{"formula": "Hf3SiO8", "sg": "I-42m", "xc": "DD-r²SCANH with spin-orbit coupling", "difference between the lowest direct and fundamental band gaps (E_dir − Eg) in DD-r2SCANH [eV]": 0.25}
{"formula": "O5 Y2 Zr1", "sg": "C2/c, #15", "xc": "DD-r²SCANH with spin-orbit coupling", "difference between the lowest direct and fundamental band gaps (E_dir − Eg) in DD-r2SCANH [eV]": 0.00}
{"formula": "CaGeO3 perovskite", "sg": "Pnma, #62", "xc": "DD-r²SCANH with spin-orbit coupling", "difference between the lowest direct and fundamental band gaps (E_dir − Eg) in DD-r2SCANH [eV]": 0.07}
{"formula": "N3 Sc1 Y2", "sg": "P-3m1, #164", "xc": "DD-r²SCANH with spin-orbit coupling", "difference between the lowest direct and fundamental band gaps (E_dir − Eg) in DD-r2SCANH [eV]": 0.59}
{"formula": "Na2ZnSiO4", "sg": "Pc", "xc": "DD-r²SCANH with spin-orbit coupling", "difference between the lowest direct and fundamental band gaps (E_dir − Eg) in DD-r2SCANH [eV]": 0.20}
{"formula": "Hg1 Mg2 S3", "sg": "Fdd2, #43", "xc": "DD-r²SCANH with spin-orbit coupling", "difference between the lowest direct and fundamental band gaps (E_dir − Eg) in DD-r2SCANH [eV]": 0.00}
{"formula": "Cd3(TeO3)2Cl2", "sg": "C2/m", "xc": "DD-r²SCANH with spin-orbit coupling", "difference between the lowest direct and fundamental band gaps (E_dir − Eg) in DD-r2SCANH [eV]": 0.02}
{"formula": "Cu1 Ga3 P2 Se2", "sg": "Fmm2, #42", "xc": "DD-r²SCANH with spin-orbit coupling", "difference between the lowest direct and fundamental band gaps (E_dir − Eg) in DD-r2SCANH [eV]": 0.35}
{"formula": "Ca2 N4 Sr1 W1", "sg": "Pbca, #61", "xc": "DD-r²SCANH with spin-orbit coupling", "difference between the lowest direct and fundamental band gaps (E_dir − Eg) in DD-r2SCANH [eV]": 0.02}
{"formula": "Ag2 Mg1 S1 Se3 Si1", "sg": "Pc, #7", "xc": "DD-r²SCANH with spin-orbit coupling", "difference between the lowest direct and fundamental band gaps (E_dir − Eg) in DD-r2SCANH [eV]": 0.14}
{"formula": "CdI2-type HfS2", "xc": "DD-r²SCANH with spin-orbit coupling", "difference between the lowest direct and fundamental band gaps (E_dir − Eg) in DD-r2SCANH [eV]": 1.01}
{"formula": "scheelite-type NaTcO4", "sg": "I41/a", "xc": "DD-r²SCANH with spin-orbit coupling", "difference between the lowest direct and fundamental band gaps (E_dir − Eg) in DD-r2SCANH [eV]": 0.00}
{"formula": "Ba3Ti2O7", "sg": "Fmm2", "xc": "DD-r²SCANH with spin-orbit coupling", "difference between the lowest direct and fundamental band gaps (E_dir − Eg) in DD-r2SCANH [eV]": 0.12}
{"formula": "N2 Sr1 Zr1", "sg": "P4/nmm, #129", "xc": "DD-r²SCANH with spin-orbit coupling", "difference between the lowest direct and fundamental band gaps (E_dir − Eg) in DD-r2SCANH [eV]": 0.00}
{"formula": "K2 O6 P1 Sb1", "sg": "Pnma, #62", "xc": "DD-r²SCANH with spin-orbit coupling", "difference between the lowest direct and fundamental band gaps (E_dir − Eg) in DD-r2SCANH [eV]": 0.00}
{"formula": "baddeleyite-type LuOF", "xc": "DD-r²SCANH with spin-orbit coupling", "difference between the lowest direct and fundamental band gaps (E_dir − Eg) in DD-r2SCANH [eV]": 0.09}